Calculated properties

* SmNiBC (P4/nmm, No. 129): r²SCAN phonon-limited resistivity at 300 K along the best direction in r2SCAN 18.06 μΩ cm, ratio of the highest to the lowest resistivity by direction in r2SCAN 1.42, phonon-limited resistivity at 77 K by Ziman's formula in r2SCAN 1.87 μΩ cm, rise of the phonon-limited resistivity with temperature at 300 K 0.448 % per K, Drude lifetime of the electrons at 300 K in r2SCAN 25.1 fs, plasma energy in r2SCAN 3.12 eV